Task: estimate the ωB97X-D3(BJ) result for gaseous ZrCp2Cl2 (name: dichlorobis(cyclopentadienyl)zirconium).
Answer: zero-point energy 4.744 eV

Q: What does HSE06 on r2SCAN+rVV10 geometries give for TiO2 (anatase, 8 f.u.) with 2 of the Ti sites occupied by Ca and 2 of the O sites vacant (fully optimized lattice, most stable atomic arrangement found) (remark: the same calculation in r2SCAN+rVV10 missed its lab check; the rutile cell is probably only metastable; the rutile cell is partly reconstructed; the anatase cell is probably only metastable; the anatase cell is partly reconstructed; these methods wrongly put other TiO2 phases below rutile)?
A: The energy relative to the rutile phase is -214.0 meV per formula unit.

Q: What does r2SCAN ΔSCF on r2SCAN+rVV10 geometries give for a surface Si atom (bonded to 2 Si and 4 Ti, and to C of the adsorbate; 0.2 Å above the adsorbate-free surface's top heavy atom) beside reacted InMe3 (split into C2H6In (on Si and Ti) and CH3 (on Si)) on bare C54-TiSi2(001) (coverage 0.64 per nm²) (remark: its lab check passed, but had no case like this; the thin slab distorts; the surface is metastable, as it has a lower form; other products may be lower)?
A: The core-level Si 2p3/2 binding energy (from the Fermi level, calibrated to one measured line) is 99.33 eV, the core-level Si 2p3/2 binding-energy shift (relative to the substrate's own line) is 0.36 eV, the initial-state part of the Si 2p3/2 shift (relative to the substrate's own line) is 0.30 eV and the final-state (screening) part of the Si 2p3/2 shift (relative to the substrate's own line) is 0.06 eV.

Task: estimate the r2SCAN ΔSCF result for an In atom (neighbours O at 1.99, 2.02, 2.12, 2.18 and 2.56 Å; nearest metal Zn at 3.20 Å; 2.36 Å from the defect) at an O vacancy (charge +2; the missing O was bonded to 1 In, 1 Ga and 2 Zn; nearest metals Zn at 2.1 Å, Zn at 2.1 Å, In at 2.4 Å, Ga at 2.6 Å and In at 3.0 Å) in a-In–Ga–Zn–O with cation ratio In:Ga:Zn = 2:1:3 (remark: not checked against measurements; a learned potential made the glass; without the cell's charged background, about 0.2 eV higher per unit of positive charge).
Answer: core-level In 3d binding-energy shift (relative to its element's mean in the defect-free film) -0.06 eV

Task: estimate the ωB97M-V/SMD//B3LYP-D4 result for transition state 2 of the aqueous-phase Sc(OH)2(H2O)-OSc(OH)2(H2O) + HF reaction (Sc–O scission, cluster model of Sc2O3) (3 further explicit waters, etchant at 1 mol/L, a path on which the metal first binds the new group; at this point: 2 H transfers).
Answer: Sc-O Wiberg bond order (bond to the leaving group) 0.22, intrinsic atomic orbital charge on the central Sc 1.38 e and intrinsic atomic orbital charge on the leaving O -0.76 e

Q: What does PBEsol + Boltzmann transport with a constant mean free path give for Ni4LaSi (space group #65) (structure optimized with r2SCAN, axes chosen so that b > a > c) (remark: the same calculation in r2SCAN missed its lab check)?
A: The ordinary weak-field Hall coefficient at 295 K (negative if electron-like) (field along a) is -0.910 ×10⁻¹⁰ m³/C, the ordinary weak-field Hall coefficient at 295 K (negative if electron-like) (field along b) is 0.642 ×10⁻¹⁰ m³/C, the ordinary weak-field Hall coefficient at 295 K (negative if electron-like) (field along c) is -2.46 ×10⁻¹⁰ m³/C and the ordinary weak-field Hall coefficient at 295 K (negative if electron-like) (averaged over directions) is -0.908 ×10⁻¹⁰ m³/C.

Q: What does r²SCAN give for an In atom (bonded to 5 O at 2.08 to 2.23 Å) (the higher in coupling of 2 such) in amorphous form of In2O3 (melt-quench model no. 4, without defects) (remark: such values missed their lab check, which had only other elements; a learned potential made the glass)?
A: The quadrupole coupling C_Q of ¹¹⁵In is 69 MHz and the field-gradient asymmetry η is 0.60.

Q: What does r²SCAN give for the N dopant at the O site of amorphous In-Zn-O with cation ratio In:Zn = 5:1 (on a threefold-coordinated O site with In neighbors at 2.09, 2.14 and 2.19 Å in the pristine host) (remark: a learned potential made the glass; not checked against measurements, and a related check on crystals missed; a single hole may be bound too weakly; one site in one model)?
A: The effective correlation energy U is -0.08 eV.

Task: estimate the r2SCAN + SOC result for A15 BiNb3 (geometry optimized at the r²SCAN level).
Answer: mean Fermi velocity 3.18 ×10⁵ m/s

Q: What does HSE give for oxygen vacancy (V_O) in the vicinity of the Al2O3/Al0.25Ga0.75N(0001) interface (1.1 Å into amorphous Al2O3 from interface 2 (N face, (000-1), of Al0.25Ga0.75N), site bonded to 3 Al) (remark: one site in one model; a metastable level; a nearby site is lower; a lower state of another sort isn't counted; the defect moves or rebonds away from this site; a lower structure may be missing; this method missed its lab check; includes rebonding)?
A: The vertical level above valence band of Al0.25Ga0.75N (charge +2 to +1) is 3.85 eV, the relaxation energy after the vertical transition (charge +2 to +1) is 1.92 eV, the vertical level above valence band of Al0.25Ga0.75N (charge +1 to +2) is 0.61 eV, the relaxation energy after the vertical transition (charge +1 to +2) is 1.32 eV and the mass-weighted displacement ΔQ between the charge states (+2/+1) is 16.3 amu^½ Å.

Task: estimate the r²SCAN result for an O vacancy in a stack of amorphous SiO2 between Pt(111) electrodes (10.5 Å from the electrode's outer plane at interface 2, in the amorphous SiO2, at a site bonded to 2 Si, 9.9×10¹³ per cm²) (remark: one site in one model).
Answer: charge state at the electrode's Fermi level 0.00 e, number of Bader electrons that the electrode gains from the defect 0.00 and shortest distance across the vacancy, Si-Si 2.42 Å

Q: What does optB88-vdW//r2SCAN+rVV10 give for the reaction MoCl5 → MoCl4* + Cl* at a full inhibitor layer of iodoethane (bound by EtI + H* → C2H5* + HI; 4.5 per nm²), less one molecule per cell, on amorphous Al2O3 film surface with an areal OH density of 7.2/nm² (slab cell with a surface area of 1.11 nm²) (remark: not checked against measurements; a higher saddle may lie on the way; an unconfirmed saddle; one patch of a glass that a learned potential made; the slab has a lower form)?
A: The transition-state energy (relative to the separated reactants) is -0.39 eV, the activation barrier (from the adsorbed state) is 0.48 eV and the shift of the transition-state energy by the inhibitor (inhibited less uninhibited surface, each at its best site) is 1.19 eV.

Q: What does harmonic transition-state theory on r2SCAN+rVV10//rev-vdW-DF2 give for the reaction Ru(EtCp)2* → Ru(EtCp)* + (EtCp)* on Ru(0001) precovered with 3.8 NH per nm² (lateral cell area: 1.59 nm²) (remark: the same calculation in rev-vdW-DF2 missed its lab check on clean surfaces' barriers; a lower path, on which other bonds change too, may exist; the path may rise further; only an estimate, as no saddle converged; may be too fast, as any rise to the separated fragments isn't counted)?
A: The log10 of the forward rate constant in s⁻¹ (200 °C) is -7.4, the log10 of the forward rate constant in s⁻¹ (300 °C) is -3.7, the log10 of the forward rate constant in s⁻¹ (400 °C) is -1.1 and the log10 of the reaction probability per collision from the gas (300 °C, if the layer doesn't block it) is -9.7.

Q: What does PBE0-D3(BJ)//ωB97X-D3(BJ) give for electron-impact cracking of InF2Br gas to InF2⁺ + Br + 2e⁻ (remark: not checked against measurements)?
A: The thermochemical threshold energy at 0 K is 12.12 eV.

Task: estimate the r2SCAN on r2SCAN+rVV10 geometries result for reacted MeCHO (turned into C2H5O (with H from the slab, on Si)) on Si(100)-(2×1), with one H on each dimer atom (coverage 0.85 per nm²) (remark: other products may be lower).
Answer: shift of the vacuum level by the adsorbate (relative to the adsorbate-free surface) -0.09 eV

Task: estimate the RPBE//r2SCAN+rVV10 result for the reaction H* + H* → H2(g) (recombinative desorption) at the two atoms of one dimer (Ga-H and As-H) on otherwise clean GaAs(001)-c(4×4)α (the block's central dimer, A_cell = 1.28 nm²) (remark: not checked against measurements; the surface rearranged as it relaxed).
Answer: reaction energy (to the separated products) -0.26 eV, reaction energy (to the adsorbed products, before desorption) -0.23 eV and desorption energy of the gaseous product -0.04 eV

Task: estimate the harmonic transition-state theory on RPBE//rev-vdW-DF2 result for the reaction Mo(CH3C(CH2)(CH3)N)* → Mo* + CH3C(CH2)(CH3)N* on Si-terminated hexagonal MoSi2(10-11) (remark: the saddle has no imaginary mode on a rigid slab; the surface itself rearranges; the barrier may be too low, as DFT didn't follow the whole path; a much lower path may exist).
Answer: log10 of the forward rate constant in s⁻¹ (200 °C) -6.7, log10 of the forward rate constant in s⁻¹ (300 °C) -3.4, log10 of the forward rate constant in s⁻¹ (400 °C) -1.1 and log10 of the backward rate constant in s⁻¹ (300 °C, per site at unit coverages) 5.8

Q: What does TASK on r2SCAN geometries give for SnO2 (P42/mnm) with Mo on 6.25% of the Sn sites (1.7×10²¹ cm⁻³) (periodic array of neutral dopants, at the undoped r2SCAN lattice, no spin-orbit coupling) (remark: not checked against measurements)?
A: The calculated mean energy of the second-lowest majority-spin impurity band in the gap (above the valence band edge) is 2.47 eV, the calculated bottom of the second-lowest majority-spin impurity band in the gap (above the valence band edge) is 2.44 eV, the calculated top of the second-lowest majority-spin impurity band in the gap (above the valence band edge) is 2.52 eV, the filling of the second-lowest majority-spin impurity band in the gap is 100 %, the share on Mo of the second-lowest majority-spin impurity band in the gap is 72 % and the share on Mo's neighbors of the second-lowest majority-spin impurity band in the gap is 19 %.

Task: estimate the HISS result for Pt at an interstitial site in 4H-SiC (total magnetic moment 1 μB for q = -1 and 0 μB for q = -2) (remark: this method missed its lab check).
Answer: transition level above valence band (-1/-2) 3.41 eV and transition level below conduction band (-1/-2) 0.27 eV

Q: What does harmonic transition-state theory on optB88-vdW//rev-vdW-DF2 give for breakdown of Al(CH2CHCH2)(CH3)2 already adsorbed on Al/Co-terminated CoAl(110) into Al(CH3)2* and CH2CHCH2* (remark: the same calculation in rev-vdW-DF2 missed its lab check on barriers; only an estimate, as no saddle converged)?
A: The log10 of the backward rate constant in s⁻¹ (300 °C, per site at unit coverages) is 11.8 and the log10 of the reaction probability per collision from the gas (300 °C) is 0.0.

Q: What does PBEsol on r2SCAN geometries give for Sn replacing Ti in Al3Ti (space group #139) (element-rich limits at μi = μi(pure element) or where a vacancy formation energy reaches zero, other compounds neglected) (remark: not checked against measurements)?
A: The solution energy (Ti-rich, Sn from bulk Sn) is 3.04 eV and the solution energy (Al-rich, Sn from bulk Sn) is 1.43 eV.

Q: What does r²SCAN give for an O atom (bonded to 1 Ga and 2 Zn; 3.00 Å from the defect) at an O vacancy holding one H (charge +1; as H on metal; the missing O was bonded to 1 In, 1 Ga and 1 Zn; nearest metals Ga at 1.8 Å, Zn at 2.1 Å, In at 2.4 Å, Zn at 3.0 Å and Ga at 3.5 Å) in amorphous InGaZnO4 (remark: not checked against measurements; a learned potential made the glass; includes a lasting rearrangement of the glass; without the cell's charged background, about 0.2 eV higher per unit of positive charge; with the core hole its sign may differ)?
A: The initial-state O 1s binding-energy shift (relative to its element's mean in the defect-free film) is -0.22 eV and the initial-state O 1s binding-energy shift (relative to the same atom without the defect) is 0.23 eV.

Q: What does r2SCAN-D4//ωB97X-D3(BJ) give for gaseous i-C3F7 (name: heptafluoroisopropyl radical) (remark: not checked against measurements)?
A: The vertical ionization energy is 10.75 eV, the vertical electron affinity is 1.29 eV and the anion vertical detachment energy is 3.06 eV.

Task: estimate the HSE result for near-interface oxygen vacancy in a-HfO2/a-InGaZnO4 (1.5 Å into the amorphous HfO2 from interface 2, total charge +2, reaction: among the atoms of H in the O vacancy + H on a nearby anion, a step that breaks Hf-O, Hf-O, Hf-O and O-H and forms Hf-O, Hf-O and O-H) (remark: one path at one site in one model; not checked against measurements).
Answer: reaction energy (final less initial state) 0.03 eV

Task: estimate the scalar-relativistic r2SCAN result for an isolated pair of neutral Be and Tc atoms (lowest electronic state found, spin-unrestricted).
Answer: expectation value of S² (0.1 Å apart) 0.75, expectation value of S² (0.125 Å apart) 0.75, expectation value of S² (0.15 Å apart) 0.75, expectation value of S² (0.2 Å apart) 0.75, expectation value of S² (0.25 Å apart) 0.75 and expectation value of S² (0.3 Å apart) 0.75

Task: estimate the r2SCAN-D4//ωB97X-D3(BJ) result for the reaction GaCl(OH)2(g) → GaCl(OH)(g) + OH(g) (remark: not checked against measurements).
Answer: bond dissociation energy at 0 K 4.12 eV

Q: What does r2SCAN+rVV10 give for an N atom (bonded to 2 C and Si, and to Ti of the surface) of intact adsorbed trimethyl(pyrrolidino)silane on TiN(100) (clean surface) (adsorbed at an areal density of 0.86/nm²)?
A: The shortest bond length N-C is 1.49 Å, the longest bond length N-C is 1.50 Å, the bond length N-Si is 1.78 Å, the bond length N-Ti (to the surface) is 2.62 Å and the height above the adsorbate-free surface's top heavy atom is 2.5 Å.

Q: What does HSE06 on r2SCAN+rVV10 geometries give for orthorhombic Pca2_1 ZrO2 with Y and Si on 6.25% and 3.12% of the cation sites and compensating V_O on 1.56% of the O sites (σ = 0, Zr29Y2SiO63 SQS (one configuration), homogeneous P reversal through P4_2/nmc) (remark: not checked against measurements)?
A: The switching barrier is 40.2 meV per formula unit.

Q: What does HSE06-D3(BJ)//r2SCAN+rVV10 give for the reaction O-H* + HfCl4 → O-HfCl3* + HCl at a full inhibitor layer of HCOOH (bound by HCOOH + OH* → CHO2* + H2O; 6.7 per nm²), less one molecule per cell, on amorphous HfO2 film surface with an areal OH density of 6.7/nm² (slab cell with a surface area of 1.19 nm²) (remark: not checked against measurements; one patch of a glass that a learned potential made; other bonds change too)?
A: The reaction energy (from the separated reactants to the separated products) is -0.06 eV.

Task: estimate the DLPNO-CCSD(T)/CBS//B3LYP-D4 plus ωB97M-V/SMD solvation result for OH⁻-induced P–F cleavage of the [PH(O)2-F]⁻ anion in water (reactants plus 3 explicit H2O, etchant conc. 1 M, direct non-adduct route) (remark: this method missed its lab check; the change with temperature is unreliable; continuum solvation is poor at so high a charge).
Answer: log10 of the Eyring rate per bond in s⁻¹ (80 °C, 1 mol/L of etchant) -1.9

Task: estimate the rev-vdW-DF2 result for the dissociation of adsorbed SiCl4 into adsorbed SiCl3 and Cl on Co(0001) (remark: not checked against measurements).
Answer: reaction energy (each species adsorbed separately) -1.76 eV

Task: estimate the r2SCAN+rVV10 result for P(OMe)3 adsorbed on bare Cu(111) (non-dissociative adsorption, θ = 1.14 nm⁻²).
Answer: deformation energy of the surface 0.05 eV, deformation energy of the adsorbate 0.09 eV, interaction energy of the deformed adsorbate and surface -1.89 eV and nonlocal dispersion term of the adsorption energy -0.58 eV